Calculated properties

[PBEsol] TiSi₂ (Fddd, No. 70), Ta randomly substituted for Ti, 11.9 defects per 100 lattice sites, i.e. 36% of the Ti sublattice: typical Ta–Ta NN distance = 3.19 Å, typical nearest-neighbor distance from Ta to Ti = 3.19 Å, typical nearest-neighbor distance from Ta to Si = 2.57 Å, typical Ti–Ti NN distance = 3.19 Å, typical nearest-neighbor distance from Ti to Si = 2.53 Å, typical Si–Si NN distance = 2.51 Å
[PBEsol] Mo (Im-3m, No. 229), Ta randomly substituted for Mo, 6.0 for every 100 atomic sites of the perfect crystal: typical Ta–Ta NN distance = 3.23 Å, typical nearest-neighbor distance from Ta to Mo = 2.71 Å, typical Mo–Mo NN distance = 2.69 Å